| Compound | Symmetry | Case | Functional | Remark | Result |
|---|---|---|---|---|---|
| monoclinic Co2V2O7 | C2/c | - | PET-OMat-S (machine-learned potential) | - | lowest optical phonon at the zone centre (negative if imaginary) 78.67 cm⁻¹ |
| ScPdGa | P-6m2 | - | DFT (r2SCAN) | - | lowest optical phonon at the zone centre (negative if imaginary) 103.8 cm⁻¹ |
| orthorhombic NbNi5Mo6 | Immm | - | PET-OMat-S (machine-learned potential) | - | lowest optical phonon at the zone centre (negative if imaginary) -63.01 cm⁻¹ |
| tetragonal V4AlSn | I422 | - | hybrid DFT (HSE06) | - | lowest optical phonon at the zone centre (negative if imaginary) 93.34 cm⁻¹ |
| orthorhombic TaNb2VN4 | Pmm2 | at 3 GPa | DFT (PBEsol) | - | lowest optical phonon at the zone centre (negative if imaginary) 186.9 cm⁻¹ |
| Ba2PbRu3O9 | R-3m | - | SevenNet-l3i5 (machine-learned potential) | - | lowest optical phonon at the zone centre (negative if imaginary) -125.6 cm⁻¹ |
| tetragonal In2Cu2BiSb | P-4m2 | - | PET-MAD-S 1.6 (machine-learned potential) | - | lowest optical phonon at the zone centre (negative if imaginary) 45.44 cm⁻¹ |
| tetragonal CsRbBrI | P4/mmm | -2% uniaxial strain along [100] | DFT (PBEsol) | - | lowest optical phonon at the zone centre (negative if imaginary) 23.04 cm⁻¹; mean electronic relative permittivity 2.748; long-wavelength refractive index (mean over directions) 1.658 |
| Sn6SiO8 | F-43m | - | SevenNet-0 (machine-learned potential) | - | lowest optical phonon at the zone centre (negative if imaginary) -67.20 cm⁻¹ |
| tetragonal Ta2RuSi2 | P4/mbm | - | PET-OMat-S (machine-learned potential) | - | lowest optical phonon at the zone centre (negative if imaginary) 105.2 cm⁻¹ |
| tetragonal LaTa2Sn2 | I4/mmm | - | PET-OMAD-S (machine-learned potential) | - | lowest optical phonon at the zone centre (negative if imaginary) 92.54 cm⁻¹ |
| Cd5BeSe4Te2 | P3m1 | - | PET-OMat-S+D3(BJ) (machine-learned potential) | - | lowest optical phonon at the zone centre (negative if imaginary) 15.43 cm⁻¹ |
| tetragonal K2CdGeO4 | I-4 | - | MACE-MPA-0 (machine-learned potential) | - | lowest optical phonon at the zone centre (negative if imaginary) 66.79 cm⁻¹ |
| tetragonal FeNiAl2 | P4/mmm | - | DFT (r2SCAN) | doubtful: differences from other cells or methods may come from unequal k-meshes, smearings or other settings | lowest optical phonon at the zone centre (negative if imaginary) 203.3 cm⁻¹ |
| PbTi4O9 | C2 | - | MACE-MPA-0 (machine-learned potential) | - | lowest optical phonon at the zone centre (negative if imaginary) 15.93 cm⁻¹ |
| C3H6Cl6Si3 | P-1 | - | r2SCAN+D3(BJ) | - | lowest optical phonon at the zone centre (negative if imaginary) 36.12 cm⁻¹ |
| hexagonal ZnSe | P6_3mc | -0.8% uniaxial strain along [11-20] | DFT (PBEsol) | - | lowest optical phonon at the zone centre (negative if imaginary) 20.72 cm⁻¹ |
| Ta4Ir | I4/m | - | DFT (PBEsol) | - | lowest optical phonon at the zone centre (negative if imaginary) 106.7 cm⁻¹ |
| cubic CrIr2Sn | Fm-3m | - | DFT (r2SCAN) | - | lowest optical phonon at the zone centre (negative if imaginary) 111.2 cm⁻¹ |
| tetragonal RhCo3Ni2Pt6 | I4/mmm | - | DFT (r2SCAN) | doubtful | lowest optical phonon at the zone centre (negative if imaginary) 69.46 cm⁻¹ |
| tetragonal Pb4SSe2Te | P4/mmm | - | DFT (r2SCAN) | - | lowest optical phonon at the zone centre (negative if imaginary) -68.57 cm⁻¹ |
| V4Cd5O12 | C2/c | - | MACE-MPA-0 (machine-learned potential) | - | lowest optical phonon at the zone centre (negative if imaginary) 60.56 cm⁻¹ |
| Sn3ZnSe4 | R-3m | - | PET-MAD-S 1.6 (machine-learned potential) | - | lowest optical phonon at the zone centre (negative if imaginary) -60.59 cm⁻¹ |
| C4H7I2NS2 | Cc | at 10 GPa | MACE-MPA-0+D3(BJ) (machine-learned potential) | - | lowest optical phonon at the zone centre (negative if imaginary) 50.57 cm⁻¹ |
| tetragonal CeScNi2Bi2 | P-4m2 | - | PET-OMat-S (machine-learned potential) | - | lowest optical phonon at the zone centre (negative if imaginary) 62.15 cm⁻¹ |
| monoclinic Pb2ZnSn3S6 | C2/m | - | PET-MAD-S 1.6 (machine-learned potential) | - | lowest optical phonon at the zone centre (negative if imaginary) -115.8 cm⁻¹ |
| tetragonal K2CdCl2Br2 | I4/mmm | - | PET-OMat-S (machine-learned potential) | - | lowest optical phonon at the zone centre (negative if imaginary) 25.38 cm⁻¹ |
| NbTa4PtAl2 | Pm | - | PET-OMAD-S (machine-learned potential) | - | lowest optical phonon at the zone centre (negative if imaginary) 77.44 cm⁻¹ |
| P4SO6 | P21/c | - | PET-OMat-S+D3(BJ) (machine-learned potential) | - | lowest optical phonon at the zone centre (negative if imaginary) 39.67 cm⁻¹ |
| tetragonal VFe2Al | P4/mmm | - | hybrid DFT (HSE06) | - | lowest optical phonon at the zone centre (negative if imaginary) 229.5 cm⁻¹ |
| FePtAs6 | C2/m | - | PET-OMat-S (machine-learned potential) | - | lowest optical phonon at the zone centre (negative if imaginary) 104.6 cm⁻¹ |
| Ca2AuO2I | R-3m | - | MACE-MPA-0 (machine-learned potential) | - | lowest optical phonon at the zone centre (negative if imaginary) 47.40 cm⁻¹ |